First-principles data

Task: estimate the r²SCAN result for Zr2Al3Ni (R-3m) (on the lattice of Zr2Fe3Ni).
Answer: average nearest-neighbor distance ⟨dNN⟩ 2.627 angstrom and mean Al-site bond distance (CN = 6) 2.491 angstrom

Task: estimate the r²SCAN result for HfZrCo2Zn2 (Amm2) (+1.5% shear strain between [010] and [100]).
Answer: average nearest-neighbor distance ⟨dNN⟩ 2.549 angstrom, d_min(Zr–first shell) 2.642 angstrom and largest Zr–ligand distance in the first coordination shell 3.333 angstrom

Task: estimate the r²SCAN result for MgCd3S3Te (P3m1) (on the lattice of MgZn3S3Te).
Answer: average nearest-neighbor distance ⟨dNN⟩ 2.415 angstrom and mean Cd-site bond distance (CN = 4) 2.484 angstrom

Q: What does r²SCAN give for Al3As2Sb (#157) (at the lattice parameters of Ga3As2Sb)?
A: The average nearest-neighbor distance ⟨dNN⟩ is 2.483 angstrom and the mean Al-site bond distance (CN = 4) is 2.525 angstrom.

Q: What does PBEsol give for FePd2Cu (#139) (up-up-down-down magnetic structure)?
A: The average nearest-neighbor distance ⟨dNN⟩ is 2.613 angstrom.

Q: What does HSE06 give for ordered Si0.5Ge0.4Sn0.1 (#44) (uniaxially strained by +2.4% along [001], zero transverse strain)?
A: The average nearest-neighbor distance ⟨dNN⟩ is 2.440 angstrom, the d_min(Si–first shell) is 2.398 angstrom and the largest Si–ligand distance in the first coordination shell is 2.568 angstrom.

Task: estimate the HSE06 result for FeSeO (P21/c) (+2.4% biaxial strain in the (100) plane, other dimensions held).
Answer: average nearest-neighbor distance ⟨dNN⟩ 1.914 angstrom, d_min(Se–first shell) 1.852 angstrom and largest Se–ligand distance in the first coordination shell 2.385 angstrom

Task: estimate the r²SCAN result for ordered Hg0.6Zn0.4Se (#8) (uniaxially strained by +3% along [100], zero transverse strain).
Answer: average nearest-neighbor distance ⟨dNN⟩ 2.548 angstrom, d_min(Hg–first shell) 2.688 angstrom and largest Hg–ligand distance in the first coordination shell 2.711 angstrom